{"compound": "non-crystalline 59Bi2O3–41La2O3 (mol%)", "method": "r²SCAN+U with HSE06's shift", "remark": "a learned potential made the glass", "computed Tauc-plot optical bandgap [eV]": 3.150, "n(633 nm)": 2.247}
{"compound": "amorphous Ge37Si31Te32", "method": "r²SCAN with HSE06's shift", "remark": "a learned potential made the glass; this method failed a lab check: Tauc gap, between like materials", "computed Tauc-plot optical bandgap [eV]": 0.559}
{"compound": "non-crystalline 90Al2O3–10La2O3 (mol%)", "method": "r²SCAN+U with HSE06's shift", "remark": "a learned potential made the glass", "computed Tauc-plot optical bandgap [eV]": 5.943, "n(633 nm)": 1.728}
{"compound": "non-crystalline Sb29Se71", "method": "r²SCAN with HSE06's shift", "computed Tauc-plot optical bandgap [eV]": 1.429, "n(1550 nm)": 3.032}
{"compound": "amorphous As8Sb8Te84", "method": "r²SCAN with HSE06's shift", "computed Tauc-plot optical bandgap [eV]": 0.619}
{"compound": "non-crystalline 48.7Al2O3–28.3La2O3–23SiO2 (mol%)", "method": "r²SCAN+U with HSE06's shift", "remark": "a learned potential made the glass", "computed Tauc-plot optical bandgap [eV]": 5.921, "n(633 nm)": 1.794}
{"compound": "amorphous Sb31Te62Se7", "method": "r²SCAN with HSE06's shift", "remark": "a learned potential made the glass; this method failed a lab check: Tauc gap, between like materials", "computed Tauc-plot optical bandgap [eV]": 0.670}
{"compound": "non-crystalline Ge36Sb28Se36", "method": "r²SCAN with HSE06's shift", "remark": "a learned potential made the glass; this method failed a lab check: Tauc gap, between like materials", "computed Tauc-plot optical bandgap [eV]": 0.537}
{"compound": "non-crystalline 78SiO2–22La2O3 (mol%)", "method": "r²SCAN+U with HSE06's shift", "remark": "a learned potential made the glass", "computed Tauc-plot optical bandgap [eV]": 6.397, "n(633 nm)": 1.719}
{"compound": "non-crystalline As8Te84Se8", "method": "r²SCAN with HSE06's shift", "computed Tauc-plot optical bandgap [eV]": 0.663}
{"compound": "non-crystalline Sb53Te27Se20", "method": "r²SCAN with HSE06's shift", "remark": "a learned potential made the glass; this method failed a lab check: Tauc gap, between like materials", "computed Tauc-plot optical bandgap [eV]": 0.565}
{"compound": "non-crystalline Ge36Sb28Te36", "method": "r²SCAN with HSE06's shift", "remark": "a learned potential made the glass; this method failed a lab check: Tauc gap, between like materials", "computed Tauc-plot optical bandgap [eV]": 0.373}
{"compound": "non-crystalline 62.4SiO2–17.6La2O3–20HfO2 (mol%)", "method": "r²SCAN+U with HSE06's shift", "remark": "a learned potential made the glass", "computed Tauc-plot optical bandgap [eV]": 6.229, "n(633 nm)": 1.766}
{"compound": "non-crystalline 70.1SiO2–18.2La2O3–11.7P2O5 (mol%)", "method": "r²SCAN+U with HSE06's shift", "remark": "a learned potential made the glass", "computed Tauc-plot optical bandgap [eV]": 6.607, "n(633 nm)": 1.643}
{"compound": "non-crystalline Al0.58B0.25La0.17O0.782N0.479", "method": "r²SCAN+U with HSE06's shift", "remark": "a learned potential made the glass", "computed Tauc-plot optical bandgap [eV]": 4.327, "n(633 nm)": 1.903}
{"compound": "non-crystalline 90.1SiO2–9.9La2O3 (mol%)", "method": "r²SCAN+U with HSE06's shift", "remark": "a learned potential made the glass", "computed Tauc-plot optical bandgap [eV]": 6.614, "n(633 nm)": 1.593}
{"compound": "non-crystalline 61.5SiO2–26.8MgO–11.7La2O3 (mol%)", "method": "r²SCAN+U with HSE06's shift", "remark": "a learned potential made the glass", "computed Tauc-plot optical bandgap [eV]": 6.495, "n(633 nm)": 1.670}
{"compound": "non-crystalline Sb16Se84", "method": "r²SCAN with HSE06's shift", "computed Tauc-plot optical bandgap [eV]": 1.463, "n(1550 nm)": 2.820}
{"compound": "non-crystalline Ge36Sn5Te59", "method": "r²SCAN with HSE06's shift", "remark": "a learned potential made the glass; this method failed a lab check: Tauc gap, between like materials", "computed Tauc-plot optical bandgap [eV]": 0.371}
{"compound": "non-crystalline Ge37Sb24S39", "method": "r²SCAN with HSE06's shift", "remark": "a learned potential made the glass; this method failed a lab check: Tauc gap, between like materials", "computed Tauc-plot optical bandgap [eV]": 0.692}
{"compound": "non-crystalline As23Te77", "method": "r²SCAN with HSE06's shift", "computed Tauc-plot optical bandgap [eV]": 0.756, "n(1550 nm)": 4.241}
{"compound": "non-crystalline Sb17Se83", "method": "r²SCAN with HSE06's shift", "computed Tauc-plot optical bandgap [eV]": 1.496, "n(1550 nm)": 2.793}
{"compound": "amorphous Sb15Te75Se10", "method": "r²SCAN with HSE06's shift", "computed Tauc-plot optical bandgap [eV]": 0.725}
{"compound": "non-crystalline Sb34Ge32Te34", "method": "r²SCAN with HSE06's shift", "remark": "a learned potential made the glass; this method failed a lab check: Tauc gap, between like materials", "computed Tauc-plot optical bandgap [eV]": 0.334}